We ran r2SCAN with spin–orbit coupling on InCrSbO6 [P42nm] and found that its magnetic anisotropy constant K is 0.031 MJ/m³ and its magneto-crystalline anisotropy energy E_MCA is 0.020 meV per magnetic atom. When substitutional iron on the indium site in tetragonal In2S3 (site 16h at 0 0.02 0.67, in the growth that favours it most) is calculated with r2SCAN with HSE06 band edges, the E_f(q = -1, E_F = E_VBM) is 2.21 eV. We ran DFT-r2SCAN on Ca5Al2Sn intermetallic [I4/mcm, no. 140] and found that its ρλ along the worst axis is 89.2 ×10⁻¹⁶ Ω m². We ran r2SCAN with spin–orbit coupling on holes in CaIrIn4 [Pmma] (remark: The undoped crystal's own electrons and holes change the coefficient by 10 μV/K or more up to 10²¹ per cm³ at 300 K, up to 10²¹ at 600 K and up to 10²¹ at 900 K, and the second set's often at heavier doping and lower temperature too. Those values hang on the overlap, and on giving electrons and holes the same relaxation time. HSE06 gives these bands no gap) and found that its thermoelectric power at 900 K and a carrier density of 1e+18 cm⁻³ is 5 μV/K, its thermoelectric power at 900 K and a carrier density of 1e+19 cm⁻³ is 5 μV/K, its thermoelectric power at 900 K and a carrier density of 1e+20 cm⁻³ is 4 μV/K and its thermoelectric power at 900 K and a carrier density of 1e+21 cm⁻³ is 2 μV/K. We ran r2SCAN+U on Mn3AlO6 (manganese aluminum oxide) [P-1, no. 2] and found that its formation enthalpy is -2.27 eV per atom. When Mn on Sn's site in TiSn7O16 [Immm] (site 2c at 0.5 0.5 0, in the growth that favours it most) is calculated with r2SCAN with HSE06 band edges, the E_f(q = +1, E_F = E_VBM) is 0.66 eV and the E_f(q = 0, E_F = E_VBM) is 0.54 eV. When an oxygen vacancy in cubic Y2O3 [Ia-3, no. 206] (in the growth that favours it most) is calculated with r2SCAN with HSE06 band edges (remark: further charges may be stable), the energy of defect formation with the Fermi level at the gap centre is -0.98 eV. When PuNF [R-3m, no. 166] is calculated with DFT-r2SCAN, the net spin moment is 1.33 μB/atom.